DFT results

Q: What does DFT-PBE give for CsLiPb2Cl6 (space group P4/mmm) (remark: without LO-TO splitting)?
A: The highest phonon wavenumber at q = 0 (without LO–TO splitting) is 249 1/cm.

Q: What does DFT-PBEsol give for In3GaS4 (space group I-42m) (remark: without LO-TO splitting)?
A: The highest phonon wavenumber at q = 0 (without LO–TO splitting) is 351 1/cm.

Q: What does PET-MAD-S 1.6 (machine-learned potential) give for Ti2MoIrSi4 (space group Pm) (remark: without LO-TO splitting)?
A: The highest phonon wavenumber at q = 0 (without LO–TO splitting) is 470 1/cm.

Task: estimate the PET-OMAD-S (machine-learned potential) result for Ga4P2AsSb (space group P1) (in the In4P2AsSb lattice) (remark: without LO-TO splitting).
Answer: highest phonon wavenumber at q = 0 (without LO–TO splitting) 266 1/cm

Task: estimate the SevenNet-0 (machine-learned potential) result for gallium phosphate (GaPO4) (space group I-4) (remark: without LO-TO splitting).
Answer: highest phonon wavenumber at q = 0 (without LO–TO splitting) 1002 1/cm

Task: estimate the DFT-PBEsol result for CdCN2 (space group R-3m) (remark: without LO-TO splitting).
Answer: highest phonon wavenumber at q = 0 (without LO–TO splitting) 2042 1/cm

Task: estimate the rev-vdW-DF2 result for manganese(II) chloride (MnCl2) (space group P-3m1) (in the NiCl2 lattice) (remark: without LO-TO splitting).
Answer: highest phonon wavenumber at q = 0 (without LO–TO splitting) 285 1/cm
In experiments on unstrained MnCl2 (R-3m), the highest zone-centre phonon is 234.5 cm⁻¹ (298 K, A1g mode, Raman).

Task: estimate the SevenNet-0 (machine-learned potential) result for SnZn4O5 (space group R3m) (remark: without LO-TO splitting).
Answer: highest phonon wavenumber at q = 0 (without LO–TO splitting) 515 1/cm

Task: estimate the PBEsol+D3(BJ) result for 1T-tin diselenide (biaxially strained by +2% in the (0001) plane, cell otherwise fixed) (remark: without LO-TO splitting).
Answer: highest phonon wavenumber at q = 0 (without LO–TO splitting) 235 1/cm

Task: estimate the DFT-PBEsol result for MgZnTe2 (space group P-4m2) (under biaxial strain of +3% in the (001) plane) (remark: without LO-TO splitting).
Answer: highest phonon wavenumber at q = 0 (without LO–TO splitting) 260 1/cm

Task: estimate the PET-OMAD-S (machine-learned potential) result for Lu3ZrTe4 (space group Pm-3m) (remark: without LO-TO splitting).
Answer: highest phonon wavenumber at q = 0 (without LO–TO splitting) 153 1/cm

Task: estimate the optB88-vdW result for 1T-hafnium diselenide (space group P-3m1) (under biaxial strain of -1.6% in the (0001) plane) (remark: without LO-TO splitting).
Answer: highest phonon wavenumber at q = 0 (without LO–TO splitting) 228 1/cm